First-principles data

Task: estimate the HSE06 result for Au on Ga's site in ZnInGaO4 (R3m) (ordered model, neutral).
Answer: distance between Au and its 2 nearest O neighbours 1.98 angstrom, force constant k of the Au–O stretch (2 nearest O atoms) 15.0 eV/Å², 3rd to 4th shortest Au–O interatomic distance 2.01 angstrom, Au–O stretching force constant for the 3rd to 4th nearest O atoms 12.0 eV/Å², Au–O distance (5th nearest O atom) 2.41 angstrom and k_stretch(Au–O) for the 5th nearest O 1.1 eV/Å²